Zr2S3Se, sheet | LDA | calculated band gap: 0.81 eV